Calculated properties

transition-state theory on r²SCAN-D4//ωB97M-V predicts that the gas-phase reaction MoOBr4 + NH3 → MoOBr3(NH2) + HBr (remark: not checked against measurements; the saddle lies below the separated products; the program warned about an electronic state; the barrier from the reactants' complex may be much higher) has a log10 of the rate per molecule in s⁻¹ under 100 Pa of the co-reactant (200 °C) of -0.8, a log10 of the rate per molecule in s⁻¹ under 100 Pa of the co-reactant (300 °C) of -0.3 and a log10 of the rate per molecule in s⁻¹ under 100 Pa of the co-reactant (400 °C) of 0.1.